Calculated properties

1. Fm-3m HoAs(100) on Fm-3m PbF2(110): r2SCAN+rVV10 with HSE06 band edges (remark: this method failed a lab check: a barrier's change between two metals on one substrate; 4f levels left out) φ_Bp 4.52 eV
2. chromium aluminum carbide (0001) [P63/mmc]/ruthenium monosilicide (100) [P213] interface: r2SCAN+rVV10 with HSE06 band edges (remark: this method failed a lab check: a barrier's change between two metals on one substrate) φ_Bn 0.42 eV, φ_Bp 0.27 eV
3. boron nitride (0001) [P63/mmc]/tantalum carbide (100) [Fm-3m] interface: r2SCAN+rVV10 (remark: an idealized interface; this method failed its lab check) relaxed-ion A/C of the interface 0.7 m²/F, relaxed-ion interfacial contribution to the equivalent oxide thickness 0.2 angstrom
4. scandium monoselenide (100) [Fm-3m]/CaCd2As2(0001) [P-3m1] interface: r2SCAN+rVV10 minimum atom–atom distance between film and substrate 2.82 angstrom, interface dipole (ID) -0.32 eV